Simulation summary

Al₂BNAsP (space group Cm)
functional: DFT-LDA
remark: doubtful: it includes the strain energy of another functional's geometry
mixing energy relative to Al₂BNP₂ and Al₂BNAs₂ in the Cm structure: -3.628 meV/atom